DFT results

| crystal | symmetry | system | theory | result | lab value |
|---|---|---|---|---|---|
| AgW | #221 | at 2 GPa | DFT-PBE | computed band gap 0.00 eV | - |
| BiSnCuAu | #156 | - | DFT-r2SCAN | density of states within about 0.2 eV of the Fermi level 0.424 states/eV per atom | - |
| NiMnNa$_2$O$_4$ | #119 | (100) in-plane biaxial strain of -0.8% | DFT-PBEsol | lattice constant c 8.453 Å; density 4.794 g/cm³; mean distance to the nearest neighbour 1.926 Å; shortest distance from Ni to its first shell of neighbours 1.861 Å; longest distance from Ni to its first shell of neighbours 1.867 Å; strain normal to the (100) plane 0.513 % | - |
| titania | #154 | (0001) in-plane biaxial strain of -0.75% | DFT (LDA) | mean electron mass 1.88 electron masses | unstrained TiO2 (anatase, I41/amd): electron mass 1 m_e (single crystal) |